Simulation summary

Crystal  System  Functional  Remark  BE(Cu 2p3/2) relative to the Fermi edge with single-line experimental calibration [eV]  Cu 2p3/2 CLS relative to the substrate component [eV]
clean Cu(111)  surface Cu atom (bonded to H and 9 Cu, and to Si of the adsorbate; 0.1 Å above the adsorbate-free surface's top heavy atom; one of 2 alike) beside intact adsorbed SiH2(NHtBu)2, at a coverage of 0.67/nm²  PBEsol ΔSCF on r2SCAN+rVV10 geometries  its lab check passed, but had no case like this  933.29  0.48